Computed values

Formula & Symmetry & System & Functional & Remark & Result \\
\hline
RbCr5S8 & No. 12 & +1.5% (001) biaxial strain & mTASK & - & theoretical energy band gap 0.6 eV \\
IrCo8 & No. 139 & under 16 GPa pressure & vdW-DF-cx & - & electronic DOS in a window of about ±0.2 eV centered on the Fermi energy 1.485 states/eV per atom; spin polarization around the Fermi energy -17.06 %; max. atomic spin moment m_s 1.415 Bohr magnetons \\
Au2HgSiS3Se & Cm & - & PET-OMat-S (machine-learned potential) & doubtful: it relaxed to a cell whose proportions differ from the given one's by over 8% & atomic volume 26 Å^3/atom \\
Fe5CoNi & No. 160 & - & DFT (r2SCAN) & - & electronic DOS in a window of about ±0.2 eV centered on the Fermi energy 0.866 states/eV per atom; spin polarization around the Fermi energy -69.49 %; max. atomic spin moment m_s 2.947 Bohr magnetons \\